Simulation summary

Crystal  Case  Theory  Remark  Result
non-crystalline In-Ga oxide of metal composition In:Ga = 1:1  O atom (bonded to 2 In and 1 Ga; 3.34 Å from the defect) (the higher in coupling of 2 such) at an O vacancy with one H 3.4 Å away (charge -1; as H on metal; the missing O was bonded to 3 In and 1 Ga; the metals nearest to the vacant site are In at 1.5 Å, In at 2.0 Å, Ga at 2.2 Å, In at 3.3 Å and Ga at 3.6 Å)  r²SCAN  such values missed their lab check; a learned potential made the glass; metals trap two of the electrons, and in HSE06 such forms are almost never as stable as charge +1  C_Q (e²qQ/h) of ¹⁷O 5.32 MHz; EFG asymmetry parameter η 0.23
amorphous In-Ga oxide (In:Ga = 2:1)  O atom (bonded to 4 In at 2.09 to 2.29 Å), defect-free, quenched sample 7  r2SCAN with semicore states  such values missed their lab check; a learned potential made the glass  C_Q (e²qQ/h) of ¹⁷O 2.81 MHz
non-crystalline Ga-Zn oxide of metal composition Ga:Zn = 2:1  O atom (bonded to 2 Ga and 2 Zn; 2.12 Å from the defect) at interstitial H (charge +1; as a hydroxyl; nearest metals Zn at 2.4 Å, Ga at 2.4 Å, Ga at 2.5 Å, Zn at 2.6 Å and Ga at 2.7 Å)  HSE06 on r2SCAN geometries  such values missed their lab check; a learned potential made the glass  C_Q (e²qQ/h) of ¹⁷O -3.43 MHz
amorphous multicomponent oxide with In, Ga and Zn cations in a mole ratio of 2:1:3  O atom (bonded to 4 Zn at 1.96 to 2.03 Å), sample 4, generated by quenching, no defect introduced  r2SCAN with semicore states  such values missed their lab check; a learned potential made the glass  C_Q (e²qQ/h) of ¹⁷O 3.50 MHz